Σ3 (111)[1-10] symmetric tilt CSL boundary in CsCl-type IrAl with Ir substituted by Al, interface area per antisite atom A = 0.62 nm² by GGA-PBEsol (remark: not checked against measurements) → segregation energy from a substitutional site in bulk IrAl (negative if bound) (most stable site) -1.70 eV